Calculated properties

[GGA-PBEsol] Ti4CSb2P (space group P-3m1, no. 164): wavenumber of the lowest-lying optical phonon at the Brillouin zone centre (negative if imaginary) = 88.58 cm-1, ab-plane electron-phonon resistivity at 300 K = 57.33 micro-ohm cm, 300 K lattice-scattering resistivity along c = 46.06 micro-ohm cm, λe-ph = 0.554, electronic mean free path at T = 300 K = 3.409 nm
[r2SCAN meta-GGA] Al2In2BiAsSb2 (space group Fmm2, no. 42): wavenumber of the lowest-lying optical phonon at the Brillouin zone centre (negative if imaginary) = 48.27 cm-1